First-principles data

When tetragonal Li (I4/mmm, #139) is calculated with PBEsol (remark: doubtful), the average nearest-neighbor distance at the 12-coordinate Li site is 3.052 angstrom. We ran r2SCAN on monoclinic Li3Cu7 (C2/m, #12) and found that its average nearest-neighbor distance at the 12-coordinate Li site is 2.557 angstrom.